First-principles data

Formula; Symmetry; Functional; Result
MgPdZn2Ga; Cmcm, No. 63; DFT-r2SCAN; "width of hyperbolic range 0.00 eV; mean interband ε2 from 800 to 2500 nm 35"
Mn3PtTe8; R-3m; r2SCAN+rVV10; states at the Fermi level 0.40 per eV per atom
NaMnP2O7; P21, No. 4; DFT-HSE06; sizes of the largest moments within atomic spheres (Mn) 3.37 μB
Ti7VN8; Fm-3m; DFT-r2SCAN; "magnetisation 0.088 T; spin polarisation at Fermi level -17 %"
C24H20I2N4O10; P-1, No. 2; r2SCAN+rVV10 shifted to the HSE06 gap; "computed onset above band gap 0.02 eV; onset of direct absorption at 10 per μm 3.43 eV; direct absorption at 589 nm 0.00 per μm; efficiency of an ideal solar cell 0.5 μm thick by direct absorption 14.9 %"
Hf2ZnAl3; P63/mmc; DFT-r2SCAN; "unscreened plasma energy of free electrons 3.01 eV; least unscreened plasma energy over polarisations 2.79 eV; lowest plasmon 16.83 eV; sunlight absorbed by an opaque piece 43 %; daylight through a 10 nm film 20 %; width of hyperbolic range 0.00 eV"
Er3Pd8Sb4; Fm-3m, No. 225; DFT-r2SCAN; formation energy -0.89 eV per atom
NaTl2CaBr5; Cmc21, No. 36; r2SCAN+rVV10; "field gradient Vzz (Na) -0.90 ×10²¹ V/m²; field gradient's asymmetry (Na) 0.92; quadrupole coupling size (Na) 2.26 MHz; highest NQR line (Na) 1.28 MHz; field gradient Vzz (Ca) 0.89 ×10²¹ V/m²; field gradient's asymmetry (Ca) 0.38"
SrCa3Mg3; Cmmm, No. 65; DFT-r2SCAN; volume 36.1 Å³ per atom
CeFe2Si2; I4/mmm, No. 139; DFT-r2SCAN; "log moment slope with log volume 0.69; hydrostatic bulk modulus 114 GPa"
ordered Ba0.05Sr0.95; P4/mmm, No. 123; DFT-r2SCAN; "mean Bader basin volume (Ba) 51.8 Å³; mean Bader basin volume (Sr) 58.1 Å³"
C32H26CoF6N2O6; P-1, No. 2; r2SCAN+rVV10; formation energy -0.36 eV per atom
Na2YBiS4; P2/m, No. 10; DFT-r2SCAN; volume 23.3 Å³ per atom
Na2Np2O7; P21/c, No. 14; DFT-HSE06; sizes of the largest moments within atomic spheres (Np) 0.86 μB
Rb3CePu2O9; Cm, No. 8; DFT-HSE06; computed band gap 2.26 eV
CrTiSbO6; P42nm; r2SCAN+U; "largest spin moment within a sphere 2.43 μB; best other order less best altermagnet -1.1 meV per magnetic atom"
Co2Be; I4/mmm; DFT-r2SCAN; formation energy -0.11 eV per atom
Ca2RhB10; Pbam, No. 55; DFT-r2SCAN; volume 10.4 Å³ per atom
Sr3Pt2Ge2; Immm, No. 71; DFT-r2SCAN; "reflectance (450 nm) 51 %; reflectance (550 nm) 53 %; reflectance (633 nm) 51 %; reflectance (650 nm) 50 %"
PuCoAl; Amm2; DFT-r2SCAN; "electrons per atom (filled shells, Pu 6d) 2.8; band centre from the Fermi level (filled shells, Pu 6d) -2.63 eV; electrons per atom (filled shells, Pu 5f) 5.3; band centre from the Fermi level (filled shells, Pu 5f) -1.30 eV; electrons per atom (filled shells, Co 3d) 7.8; band centre from the Fermi level (filled shells, Co 3d) -1.96 eV"
Ti6InC; R-3, No. 148; DFT-r2SCAN; formation energy -0.32 eV per atom
La2In2Sn; C2/m; DFT-r2SCAN; "nearest neighbours (In–In) 2.82 Å; nearest neighbours (In–Sn) 2.90 Å; nearest neighbours (La–In) 3.29 Å; nearest neighbours (La–Sn) 3.29 Å"
Na2S; Pnma, No. 62; DFT-r2SCAN; "electrons per atom (filled shells, S 3p) 5.4; band centre from the valence band top (filled shells, S 3p) -0.85 eV"
C16H10FNOS; P-1, No. 2; r2SCAN+rVV10 shifted to the HSE06 gap; "refractive index at 589 nm (at 39° from b) 1.60; refractive index at 589 nm (at 37° from c) 1.94; refractive index at 589 nm (at 51° from b) 2.31"
CrNb4C2S4; P2/m; DFT-r2SCAN; states at the Fermi level 0.37 per eV per atom
K3Sr2TcO6; C2/m, No. 12; DFT-r2SCAN; "energy above hull 24 meV/atom; cohesive energy 4.57 eV/atom; density 4.19 g/cm³"
La4Ge2N; Cmce, No. 64; DFT-r2SCAN; formation energy -1.04 eV per atom
Pd2CuIn; Pmmn, No. 59; DFT-r2SCAN; "states at the Fermi level per eV per atom of its element (Pd 4d) 0.19; states at the Fermi level per eV per atom of its element (Cu 3d) 0.10; states at the Fermi level per eV per atom of its element (In 5s) 0.065; states at the Fermi level per eV per atom of its element (In 5p) 0.40"
Ce8CrS17; C2/m, No. 12; DFT-r2SCAN; volume 22.7 Å³ per atom
YbCN3H3; P63/m, No. 176; DFT-r2SCAN; "interband ε2 (3 eV) 0.97; interband ε2 (5 eV) 0.90"
Mg2Zn5Ga3; Ibam, No. 72; DFT-r2SCAN; "mean Bader charge (Mg) 1.57 e; mean Bader charge (Zn) -0.26 e; mean Bader charge (Ga) -0.61 e"
ordered RuTe0.5Se1.5; Pm, No. 6; r2SCAN+rVV10; "interband ε2 (0.5 eV) 6.0; interband ε2 (0.75 eV) 7.4; interband ε2 (1 eV) 12; interband ε2 (1.25 eV) 24; interband ε2 (1.5 eV) 23; interband ε2 (2 eV) 18"